Calculated properties

* CuHf3N2 (#194): DFT (r2SCAN) shear modulus G 89 GPa, elastic modulus 232 GPa
* YCrO4F (#12): DFT (r2SCAN) formation enthalpy -2.87 eV atom⁻¹
* CaIn2S4 (#74): DFT (r2SCAN) shallow-donor binding energy in the hydrogenic effective-mass approximation 12.0 meV, effective Bohr radius of a hydrogenic donor 42.9 Å, ε_static (point-charge screening) 14.0
* Pd20Sb7 (#148), (3-1-21) facet: r2SCAN+rVV10 surface energy per unit area 1.58 J m-2
* La2Pt2Bi (#127): DFT (r2SCAN) bulk elastic modulus 87 GPa
* Ni2CrTe3 (#194): r2SCAN+rVV10 formation enthalpy -0.22 eV atom⁻¹
* BaAg3Cd2 (#191), (21-30) facet: DFT (r2SCAN) surface energy per unit area 0.71 J m-2
* Rh3CuAl2 (#164): RPBE DFT-RPBE adsorption energy E_ads of H -0.47 eV, ΔE_ads(OH) at the RPBE level -0.16 eV
* Ni9Pt2Sb (#123): DFT (r2SCAN) (remark: the magnetic order is undecided) maximum on-site magnetic moment 0.90 Bohr magnetons, spontaneous magnetization 0.47 T, spin polarization ratio at the Fermi energy (absolute value) 62 %, E(lowest non-FM order) − E(FM) 4 meV per magnetic atom
* RaSm2Mo4O16 (#15), (001) facet: HSE06, as a correction to r2SCAN (remark: 4f levels left out) HSE06 electron affinity 1.94 eV, ionization energy of the lowest-energy surface (HSE06) 6.99 eV
* SrCaCo(PO4)2 (#2): r2SCAN+U cell volume per atom 12.6 A^3/atom
* alpha-BaZr(PO4)2 (C2/m): an estimate of Ce³⁺'s light (r2SCAN+U ΔSCF and a learned potential's force constants, scaled to measurement) estimated Eem (Ce³⁺, 5d→4f) 4.09 eV
* Zn2MnGeO6 (#146), (0001) facet: r2SCAN+U surface energy per unit area 0.63 J m-2
* Ce5Zr3O16 (#21), (111) facet: DFT (r2SCAN) surface energy per unit area 1.14 J m-2
* Hg2CdTe2S (#156): r2SCAN+rVV10 ρ_calc 7.07 g/cc, decomposition energy (negative if stable) 67 meV atom⁻¹, E_coh per atom 2.12 eV atom⁻¹
* Mg2CrGa3 (#63): DFT (r2SCAN) ρ_calc 4.98 g/cc, decomposition energy (negative if stable) -28 meV atom⁻¹, E_coh per atom 2.76 eV atom⁻¹, Fermi-level density of states 0.26 per eV per atom